Computed values

Crystal & Case & Theory & Principal component of A(¹⁷O) with the smallest absolute value [MHz] & ¹⁷O HFC principal value A$_{ii}$ (second largest in magnitude) [MHz] & ¹⁷O principal hyperfine coupling constant (largest in magnitude) [MHz] & Core spin-polarisation contribution to A$_{iso}$(¹⁷O) [MHz] \\
\hline
m-HfO$_2$ & complex formed by scandium replacing hafnium and tungsten replacing hafnium, charge 0, spin 1/2, about C1 symmetry, nucleus: O with 1 W at 1.90 Å, 1 Hf at 2.10 Å and 1 Sc at 2.26 Å, 1.9 Å from the atom with the most spin & HSE & 5.42 & 8.19 & -12.2 & 2.49 \\